DFT results

Formula & Symmetry & Case & Functional & n(248 nm, HSE06) & Double refraction at 248 nm calculated from HSE06 hybrid-functional bands \\
\hline
monoclinic CaZnP$_2$ & P2$_1$/m, No. 11 & wavelength: 248 & HSE06 & 3.13 & 0.301 \\
rhombohedral MgHfS$_3$ & R-3, No. 148 & wavelength: 248 & HSE06 & 2.29 & 0.587 \\